Simulation summary

We ran r2SCAN on CdZn2O3 in P6_3mc (+0.8% uniaxial strain along [0001]) and found that its average volume per atom is 13.2 A^3/atom.

When Zn2Sc3AlO8 in R-3m (-1% biaxial strain in the (0001) plane) is calculated with PBEsol, the average volume per atom is 11.1 A^3/atom.